Simulation summary

| Formula | Space group | Case | Theory | Remark | Result |
|---|---|---|---|---|---|
| SiCl adsorbed on Co/Si-terminated CoSi(100) precovered with 10.2 O per nm² | - | 1.17 nm² cell | rev-vdW-DF2 | the surface itself rearranges; the layer rearranges into a lower form than its reference; an adsorbed state may be short-lived; the layer has a lower arrangement that the search missed; may include a further rebuilding of the surface | nearest surface Co distance from adsorbate Si 2.25 Å; shortest bond between an Si atom of the adsorbate and an Si atom of the surface 2.33 Å; silicon–chlorine bond length in the adsorbate 2.05 Å |
| cyclo-[C(C(CH)(CH2))CH(O)CHC(C)CHCH] on Ru(0001) | - | - | r2SCAN+rVV10//rev-vdW-DF2 | the same calculation in rev-vdW-DF2 missed its lab check | E_f [CH4(g)/H2O(g)/H2(g) reference] 10.45 eV |
| hydroxylated monoclinic ZrO2(-111), with 4.5 bridging OH per nm² | - | reaction (O)2Zr(C5H5)(NMe2)* + H2O → (O)2Zr(C5H5)(OH)* + HNMe2 (co-reactant's ligand exchange; following O-H* + ZrCp(NMe2)3 → O-Zr(C5H5)(NMe2)2* + HNMe2 and then O-H* + O-Zr(C5H5)(NMe2)2* → (O)2Zr(C5H5)(NMe2)* + HNMe2; the grafted Zr is bonded to three O of the surface), 1.33 nm² cell | HSE06-D3(BJ)//r2SCAN+rVV10 | r2SCAN+rVV10 missed its lab check on barriers | energy barrier measured from the adsorbed state 0.83 eV; apparent activation energy (TS relative to the separated reactants) -0.32 eV; reverse activation energy from the adsorbed products 1.40 eV; overall activation energy, largest rise from any state to a later one, with desorption included 1.37 eV |
| PtAl2 | Fm-3m | (331) surface, outer planes as cut: Al/Al/Pt/Al at depths of 0.0/0.7/1.0/1.4 Å | r2SCAN+rVV10//rev-vdW-DF2 | not checked against measurements; the surface reconstructs far from this termination | work function 4.21 eV |
| single gas-phase pair of neutral Cr and Sn atoms | - | most stable electronic state found, E = 0 for the dissociated atoms | scalar-relativistic CCSD(T) | not checked against measurements | interatomic potential at 0.3 Å 7756.7 eV; interatomic potential at 0.35 Å 5225.5 eV; interatomic potential at 0.4 Å 3656.3 eV; interatomic potential at 0.45 Å 2647.7 eV; interatomic potential at 0.5 Å 1957.6 eV; interatomic potential at 0.6 Å 1061.5 eV |
| a-In–Ga–Zn–O with cation ratio In:Ga:Zn = 4:1:1 | - | O atom (bonded to 3 In and 1 Zn; 2.64 Å from the defect) at interstitial H (charge -1; as H on metal; nearest metals Zn at 1.7 Å, In at 2.3 Å, In at 2.4 Å, In at 2.5 Å and In at 3.0 Å) | HSE06 on r2SCAN geometries | such values missed their lab check; a learned potential made the glass; usually not the lowest form at this charge; includes a lasting rearrangement of the glass | C_Q (e²qQ/h) of ¹⁷O 3.57 MHz |
| amorphous-phase Ga2O3 | - | O atom (bonded to 3 Ga; 3.37 Å from the defect) at an O vacancy (charge +2; the missing O was bonded to 3 Ga; nearest metals Ga at 2.6 Å, Ga at 2.8 Å, Ga at 2.8 Å, Ga at 3.0 Å and Ga at 3.2 Å) | r2SCAN meta-GGA | such values missed their lab check; a learned potential made the glass | C_Q (e²qQ/h) of ¹⁷O 3.36 MHz; asymmetry parameter of the nuclear quadrupole interaction 0.55 |
| β-Si3N4(0001) with 6.0 OH and 6.0 NH per nm² | - | reaction N-H* + HfI4 → N-HfI3* + HI, 1.50 nm² cell, gas at 10 Pa | transition-state theory on rev-vdW-DF2//r2SCAN+rVV10 | this method missed its lab check on sticking probabilities; includes a surface proton's move; other bonds change too; the saddle may be that of another motion; the slab has a lower form; with estimated vibrations | log10 of the net rate per site in s⁻¹ at 150 °C, for this reaction in the absence of competing ones -11.6; log10 of the net rate per site in s⁻¹ at 250 °C, for this reaction in the absence of competing ones -9.5; log10 of the net rate per site in s⁻¹ at 350 °C, for this reaction in the absence of competing ones -8.2; log10 of the net rate per site in s⁻¹ at 450 °C, for this reaction in the absence of competing ones -7.2 |
| wurtzite GaN | P63mc | Bi on Ga's site | DD-RSH-CAM | - | luminescence band width at 300 K for capture of a hole by the defect with charge +1 0.54 eV |
| W4 cluster on a (101)-oriented α-cristobalite SiO2 substrate with NH2 at an areal density of 4.9 nm⁻² | - | most stable three-dimensional or standing geometry | r2SCAN+rVV10 | may include a change of the surface itself; the surface is metastable, as it has a lower form | d_min(W-W) in the cluster 2.35 Å; closest contact with a surface N atom 2.30 Å; cluster charge by Bader (QTAIM) partitioning 0.05 e; Hirshfeld-partitioned net spin moment on the supported cluster 0.0 μ_B; cluster–substrate binding energy excluding the relaxation of the detached cluster (positive = bound) 3.02 eV |
| the aqueous cleavage of the Ge-Si bond of GeH2(SiH3)-SiH3 (a cluster model of SiGe) by HCl | - | 3 further explicit waters, etchant at 1 mol/L, its parts already together, direct path with no adduct | LC-ωPBE-D3(BJ)/SMD//B3LYP-D4 | this method missed its lab check | relative Gibbs energy of the pre-reactive complex (25 °C, separated reactants as zero) 29.0 kJ mol⁻¹; G(TS) − G(separated reactants) at 25 °C for forming Ge-Cl, breaking Ge-Si and transferring H 159.1 kJ mol⁻¹; Gibbs free energy of the product complex relative to the separated reactants at 25 °C 6.6 kJ mol⁻¹ |
| short-circuited thin-film capacitor of (001)-oriented P4mm BaTiO3 contacted by the RuO2 planes of two SrRuO3(001) electrodes | - | 9 cation planes thick, ending in BaO, cubic perovskite SrRuO3 strained to fit the film, abrupt single-domain model, polarity named as it started | r2SCAN+rVV10 | not checked against measurements; the film is so thin that its interfaces distort its middle; the film lost most of its polarization as it relaxed | through-thickness electric field in the film (positive along P, negative against it) -0.4 MV/cm |